Simulation summary

## amorphous InGaZnO_x (In/Ga/Zn molar ratio 2/1/2), In atom (bonded to 5 O; 3.63 Å from the defect) at interstitial H (charge -1; as a hydroxyl; nearest metals In at 2.6 Å, Zn at 2.6 Å, Zn at 2.6 Å, In at 2.7 Å and In at 2.8 Å)
r²SCAN results
remark: not checked against measurements; a learned potential made the glass; it may ionize in a larger cell; metals trap two of the electrons, and in HSE06 such forms are almost never as stable as charge +1; without the cell's charged background, about 0.2 eV higher per unit of positive charge; with the core hole its sign may differ
initial-state In 1s core-level binding energy shift relative to the In average in the defect-free film: 0.00 eV
In 1s binding energy shift in the initial-state approximation, relative to the same atom without the defect: -0.02 eV

## amorphous InGaZnO_x (In/Ga/Zn molar ratio 5/1/6), In atom (bonded to 4 O and 1 H; to 6 O without the defect; 2.05 Å from the defect) at an O vacancy holding one H (charge -1; as H on metal; the missing O was bonded to 4 In; nearest metals In at 1.5 Å, In at 2.1 Å, In at 2.2 Å, In at 2.5 Å and Zn at 3.7 Å)
r²SCAN results
remark: not checked against measurements; a learned potential made the glass; it may ionize in a larger cell; metals trap two of the electrons, and in HSE06 such forms are almost never as stable as charge +1; without the cell's charged background, about 0.2 eV higher per unit of positive charge; with the core hole its sign may differ
initial-state In 1s core-level binding energy shift relative to the In average in the defect-free film: 0.64 eV
In 1s binding energy shift in the initial-state approximation, relative to the same atom without the defect: 0.19 eV

## amorphous InZnO_x (In/Zn = 1/2), In atom (bonded to 6 O and 1 H; to 6 O without the defect; 2.19 Å from the defect) at interstitial H (charge -1; as H on metal; nearest metals Zn at 1.6 Å, In at 2.2 Å, Zn at 2.4 Å, In at 3.1 Å and Zn at 3.1 Å)
r²SCAN results
remark: not checked against measurements; a learned potential made the glass; usually not the lowest form at this charge; without the cell's charged background, about 0.2 eV higher per unit of positive charge; with the core hole its sign may differ
initial-state In 1s core-level binding energy shift relative to the In average in the defect-free film: -0.08 eV
In 1s binding energy shift in the initial-state approximation, relative to the same atom without the defect: 0.12 eV

## amorphous InGaO_x (In/Ga = 2/1), In atom (with a share of the trapped electrons; neighbours O at 2.06, 2.08, 2.29, 2.29 and 2.55 Å; nearest metal In at 2.83 Å; 2.67 Å from the defect) at interstitial H (charge -1; as a hydroxyl; nearest metals Ga at 2.5 Å, In at 2.6 Å, In at 2.7 Å, Ga at 2.8 Å and In at 3.5 Å)
r²SCAN results
remark: not checked against measurements; a learned potential made the glass; it may ionize in a larger cell; metals trap two of the electrons, and in HSE06 such forms are almost never as stable as charge +1; without the cell's charged background, about 0.2 eV higher per unit of positive charge; with the core hole its sign may differ
initial-state In 1s core-level binding energy shift relative to the In average in the defect-free film: 0.17 eV
In 1s binding energy shift in the initial-state approximation, relative to the same atom without the defect: 0.61 eV

## In2O3 with an amorphous structure, In atom (bonded to 6 O; 3.95 Å from the defect) at an O vacancy (charge 0; the missing O was bonded to 4 In; nearest metals In at 1.9 Å, In at 2.1 Å, In at 2.3 Å, In at 2.8 Å and In at 3.9 Å)
r²SCAN results
remark: not checked against measurements; a learned potential made the glass; the structure isn't a minimum in HSE06; it may ionize in a larger cell; with the core hole its sign may differ
initial-state In 1s core-level binding energy shift relative to the In average in the defect-free film: -0.45 eV
In 1s binding energy shift in the initial-state approximation, relative to the same atom without the defect: 0.12 eV

## amorphous In-Ga-Zn oxide (In:Ga:Zn = 3:2:1), In atom (with a share of the trapped electrons; neighbours O at 2.10, 2.16 and 2.29 Å; nearest metal In at 2.99 Å; 2.49 Å from the defect) at interstitial H (charge -1; as a hydroxyl; nearest metals In at 2.5 Å, In at 2.6 Å, Ga at 2.6 Å, In at 2.6 Å and In at 2.8 Å)
r²SCAN results
remark: not checked against measurements; a learned potential made the glass; it may ionize in a larger cell; metals trap two of the electrons, and in HSE06 such forms are almost never as stable as charge +1; without the cell's charged background, about 0.2 eV higher per unit of positive charge; with the core hole its sign may differ
initial-state In 1s core-level binding energy shift relative to the In average in the defect-free film: 0.35 eV
In 1s binding energy shift in the initial-state approximation, relative to the same atom without the defect: 0.11 eV

## amorphous In-Zn oxide (In:Zn = 5:1), In atom (neighbours O at 2.15, 2.17, 2.21, 2.25 and 2.30 Å; H at 1.88 Å; nearest metal In at 3.07 Å; 1.88 Å from the defect) at an O vacancy holding one H (charge +1; as H on metal; the missing O was bonded to 3 In; nearest metals In at 1.9 Å, In at 2.0 Å, In at 2.1 Å, Zn at 3.5 Å and In at 3.5 Å)
r²SCAN results
remark: not checked against measurements; a learned potential made the glass; without the cell's charged background, about 0.2 eV higher per unit of positive charge; with the core hole its sign may differ
initial-state In 1s core-level binding energy shift relative to the In average in the defect-free film: 0.37 eV
In 1s binding energy shift in the initial-state approximation, relative to the same atom without the defect: -0.01 eV

## amorphous InGaZnO_x (In/Ga/Zn molar ratio 2/3/1), In atom (bonded to 5 O; 2.82 Å from the defect) at interstitial H (charge -1; as a hydroxyl; nearest metals Zn at 2.4 Å, In at 2.5 Å, In at 2.5 Å, Ga at 2.7 Å and Ga at 2.7 Å)
r²SCAN results
remark: not checked against measurements; a learned potential made the glass; metals trap two of the electrons, and in HSE06 such forms are almost never as stable as charge +1; without the cell's charged background, about 0.2 eV higher per unit of positive charge; with the core hole its sign may differ
initial-state In 1s core-level binding energy shift relative to the In average in the defect-free film: 0.18 eV
In 1s binding energy shift in the initial-state approximation, relative to the same atom without the defect: 0.03 eV

## amorphous InGaZnO_x (In/Ga/Zn molar ratio 1/3/2), In atom (bonded to 5 O; 3.25 Å from the defect) at an O vacancy (charge +2; the missing O was bonded to 2 Ga and 1 Zn; nearest metals Ga at 2.0 Å, Zn at 2.2 Å, Ga at 2.2 Å, Ga at 2.9 Å and Ga at 2.9 Å)
r²SCAN results
remark: not checked against measurements; a learned potential made the glass; without the cell's charged background, about 0.2 eV higher per unit of positive charge; with the core hole its sign may differ
initial-state In 1s core-level binding energy shift relative to the In average in the defect-free film: 0.15 eV
In 1s binding energy shift in the initial-state approximation, relative to the same atom without the defect: 0.18 eV

## amorphous InZnO_x (In/Zn = 2/1), In atom (with a share of the trapped electrons; neighbours O at 2.15, 2.17, 2.19 and 2.33 Å; nearest metal In at 2.78 Å; 1.99 Å from the defect) at an O vacancy holding one H (charge -1; as H on metal; the missing O was bonded to 2 In and 1 Zn; nearest metals In at 1.4 Å, In at 2.0 Å, Zn at 3.1 Å, Zn at 3.2 Å and In at 3.7 Å)
r²SCAN results
remark: not checked against measurements; a learned potential made the glass; metals trap two of the electrons, and in HSE06 such forms are almost never as stable as charge +1; includes a lasting rearrangement of the glass; without the cell's charged background, about 0.2 eV higher per unit of positive charge; with the core hole its sign may differ
initial-state In 1s core-level binding energy shift relative to the In average in the defect-free film: 0.36 eV
In 1s binding energy shift in the initial-state approximation, relative to the same atom without the defect: 0.32 eV

## amorphous InGaZnO_x (In/Ga/Zn molar ratio 1/1/2), In atom (bonded to 5 O; 3.35 Å from the defect) at interstitial H (charge -1; as H on metal; nearest metals Zn at 1.7 Å, Ga at 1.7 Å, Zn at 2.6 Å, Ga at 3.2 Å and In at 3.3 Å)
r²SCAN results
remark: not checked against measurements; a learned potential made the glass; usually not the lowest form at this charge; includes a lasting rearrangement of the glass; without the cell's charged background, about 0.2 eV higher per unit of positive charge; with the core hole its sign may differ
initial-state In 1s core-level binding energy shift relative to the In average in the defect-free film: -0.18 eV
In 1s binding energy shift in the initial-state approximation, relative to the same atom without the defect: -0.13 eV

## amorphous InGaZnO_x (In/Ga/Zn molar ratio 2/1/1), In atom (bonded to 6 O; 2.74 Å from the defect) at interstitial H (charge +1; as a hydroxyl; nearest metals Zn at 2.5 Å, In at 2.5 Å, Ga at 2.7 Å, In at 2.7 Å and In at 2.9 Å)
r²SCAN results
remark: not checked against measurements; a learned potential made the glass; includes a lasting rearrangement of the glass; without the cell's charged background, about 0.2 eV higher per unit of positive charge; with the core hole its sign may differ
initial-state In 1s core-level binding energy shift relative to the In average in the defect-free film: -0.45 eV
In 1s binding energy shift in the initial-state approximation, relative to the same atom without the defect: -0.07 eV

## amorphous InGaZnO4, In atom (bonded to 5 O; 3.54 Å from the defect) at an O vacancy with one H 4.0 Å away (charge -1; as H on metal; the missing O was bonded to 1 In, 1 Ga and 1 Zn; the metals nearest to the vacant site are Ga at 1.4 Å, In at 1.7 Å, Zn at 2.2 Å, Zn at 3.3 Å and In at 3.5 Å)
r²SCAN results
remark: not checked against measurements; a learned potential made the glass; metals trap two of the electrons, and in HSE06 such forms are almost never as stable as charge +1; without the cell's charged background, about 0.2 eV higher per unit of positive charge; with the core hole its sign may differ
initial-state In 1s core-level binding energy shift relative to the In average in the defect-free film: 0.00 eV
In 1s binding energy shift in the initial-state approximation, relative to the same atom without the defect: 0.17 eV

## amorphous InGaZnO_x (In/Ga/Zn molar ratio 3/1/1), In atom (bonded to 5 O; 2.70 Å from the defect) at interstitial H (charge +1; as a hydroxyl; nearest metals In at 2.6 Å, Ga at 2.7 Å, In at 2.7 Å, In at 2.8 Å and In at 2.8 Å)
r²SCAN results
remark: not checked against measurements; a learned potential made the glass; without the cell's charged background, about 0.2 eV higher per unit of positive charge; with the core hole its sign may differ
initial-state In 1s core-level binding energy shift relative to the In average in the defect-free film: 0.35 eV
In 1s binding energy shift in the initial-state approximation, relative to the same atom without the defect: 0.13 eV

## amorphous InGaZnO_x (In/Ga/Zn molar ratio 3/1/2), In atom (bonded to 6 O; to 5 O without the defect; 3.86 Å from the defect) at an O vacancy (charge +2; the missing O was bonded to 1 In, 2 Ga and 1 Zn; nearest metals Zn at 2.2 Å, Ga at 2.3 Å, Ga at 2.4 Å, In at 2.5 Å and Zn at 3.4 Å)
r²SCAN results
remark: not checked against measurements; a learned potential made the glass; without the cell's charged background, about 0.2 eV higher per unit of positive charge; with the core hole its sign may differ
initial-state In 1s core-level binding energy shift relative to the In average in the defect-free film: 0.34 eV
In 1s binding energy shift in the initial-state approximation, relative to the same atom without the defect: 0.10 eV

## amorphous InGaZnO_x (In/Ga/Zn molar ratio 1/4/1), In atom (bonded to 5 O and 1 H; to 6 O without the defect; 2.17 Å from the defect) at an O vacancy holding two H (charge 0; as two H on metals; the missing O was bonded to 1 In, 1 Ga and 2 Zn; nearest metals Zn at 1.9 Å, Zn at 2.0 Å, In at 2.2 Å, Ga at 2.3 Å and Ga at 3.6 Å)
r²SCAN results
remark: not checked against measurements; a learned potential made the glass; includes a lasting rearrangement of the glass; with the core hole its sign may differ
initial-state In 1s core-level binding energy shift relative to the In average in the defect-free film: 0.36 eV
In 1s binding energy shift in the initial-state approximation, relative to the same atom without the defect: 0.22 eV

## amorphous InGaO_x (In/Ga = 1/2), In atom (bonded to 6 O; 2.46 Å from the defect) (the lower in shift of 2 such) at interstitial H (charge +1; as a hydroxyl; nearest metals In at 2.5 Å, In at 2.5 Å, In at 2.7 Å, Ga at 2.7 Å and Ga at 2.7 Å)
r²SCAN results
remark: not checked against measurements; a learned potential made the glass; without the cell's charged background, about 0.2 eV higher per unit of positive charge; with the core hole its sign may differ
initial-state In 1s core-level binding energy shift relative to the In average in the defect-free film: 0.10 eV
In 1s binding energy shift in the initial-state approximation, relative to the same atom without the defect: 0.12 eV

## amorphous In-Ga-Zn oxide (In:Ga:Zn = 5:1:3), In atom (bonded to 5 O; 2.56 Å from the defect) at interstitial H (charge +1; as a hydroxyl; nearest metals In at 2.5 Å, In at 2.6 Å, Zn at 2.6 Å, In at 2.7 Å and Zn at 2.7 Å)
r²SCAN results
remark: not checked against measurements; a learned potential made the glass; without the cell's charged background, about 0.2 eV higher per unit of positive charge; with the core hole its sign may differ
initial-state In 1s core-level binding energy shift relative to the In average in the defect-free film: 0.11 eV
In 1s binding energy shift in the initial-state approximation, relative to the same atom without the defect: 0.03 eV

## amorphous In-Ga oxide (In:Ga = 3:1), In atom (neighbours O at 2.08, 2.09, 2.11, 2.19 and 2.26 Å; nearest metal In at 3.16 Å; 2.41 Å from the defect) at interstitial H (charge +1; as a hydroxyl; nearest metals In at 2.4 Å, In at 2.4 Å, In at 2.8 Å, In at 2.9 Å and In at 2.9 Å)
r²SCAN results
remark: not checked against measurements; a learned potential made the glass; without the cell's charged background, about 0.2 eV higher per unit of positive charge; with the core hole its sign may differ
initial-state In 1s core-level binding energy shift relative to the In average in the defect-free film: 0.28 eV
In 1s binding energy shift in the initial-state approximation, relative to the same atom without the defect: 0.34 eV

## amorphous InZnO_x (In/Zn = 1/3), In atom (bonded to 5 O; 3.36 Å from the defect) at an O vacancy (charge +2; the missing O was bonded to 2 In and 2 Zn; nearest metals Zn at 2.3 Å, Zn at 2.4 Å, In at 2.5 Å, In at 2.6 Å and Zn at 2.9 Å)
r²SCAN results
remark: not checked against measurements; a learned potential made the glass; without the cell's charged background, about 0.2 eV higher per unit of positive charge; with the core hole its sign may differ
initial-state In 1s core-level binding energy shift relative to the In average in the defect-free film: 0.03 eV
In 1s binding energy shift in the initial-state approximation, relative to the same atom without the defect: 0.05 eV

## amorphous InZnO_x (In/Zn = 1/1), In atom (with a share of the trapped electrons; neighbours O at 2.08, 2.11 and 2.28 Å; nearest metal In at 2.82 Å; 3.17 Å from the defect) at interstitial H (charge -1; as a hydroxyl; nearest metals In at 2.6 Å, In at 2.7 Å, In at 3.2 Å, In at 3.2 Å and In at 3.4 Å)
r²SCAN results
remark: not checked against measurements; a learned potential made the glass; it may ionize in a larger cell; metals trap two of the electrons, and in HSE06 such forms are almost never as stable as charge +1; without the cell's charged background, about 0.2 eV higher per unit of positive charge; with the core hole its sign may differ
initial-state In 1s core-level binding energy shift relative to the In average in the defect-free film: 0.16 eV
In 1s binding energy shift in the initial-state approximation, relative to the same atom without the defect: 0.25 eV

## amorphous In-Ga-Zn oxide (In:Ga:Zn = 4:1:1), In atom (bonded to 5 O; to 4 O without the defect; 1.95 Å from the defect) at an O vacancy (charge +2; the missing O was bonded to 2 In and 1 Zn; nearest metals Zn at 1.9 Å, In at 1.9 Å, In at 2.3 Å, In at 3.1 Å and In at 3.2 Å)
r²SCAN results
remark: not checked against measurements; a learned potential made the glass; without the cell's charged background, about 0.2 eV higher per unit of positive charge; with the core hole its sign may differ
initial-state In 1s core-level binding energy shift relative to the In average in the defect-free film: 0.05 eV
In 1s binding energy shift in the initial-state approximation, relative to the same atom without the defect: -0.28 eV

## amorphous InZnO_x (In/Zn = 1/5), In atom (bonded to 6 O; 3.60 Å from the defect) at an O vacancy holding one H (charge +1; as H on metal; the missing O was bonded to 4 Zn; nearest metals Zn at 1.9 Å, Zn at 2.0 Å, Zn at 2.0 Å, Zn at 2.6 Å and In at 3.0 Å)
r²SCAN results
remark: not checked against measurements; a learned potential made the glass; without the cell's charged background, about 0.2 eV higher per unit of positive charge; with the core hole its sign may differ
initial-state In 1s core-level binding energy shift relative to the In average in the defect-free film: -0.23 eV
In 1s binding energy shift in the initial-state approximation, relative to the same atom without the defect: 0.04 eV

## amorphous InGaZnO_x (In/Ga/Zn molar ratio 10/1/1), In atom (with a share of the trapped electrons; neighbours O at 2.05, 2.23, 2.28, 2.41 and 2.53 Å; nearest metal In at 2.75 Å; 2.81 Å from the defect) at an O vacancy holding one H (charge -1; as H on metal; the missing O was bonded to 4 In; nearest metals In at 2.0 Å, In at 2.4 Å, Zn at 2.6 Å, In at 2.8 Å and In at 2.8 Å)
r²SCAN results
remark: not checked against measurements; a learned potential made the glass; it may ionize in a larger cell; metals trap two of the electrons, and in HSE06 such forms are almost never as stable as charge +1; includes a lasting rearrangement of the glass; without the cell's charged background, about 0.2 eV higher per unit of positive charge; with the core hole its sign may differ
initial-state In 1s core-level binding energy shift relative to the In average in the defect-free film: 0.36 eV
In 1s binding energy shift in the initial-state approximation, relative to the same atom without the defect: -0.04 eV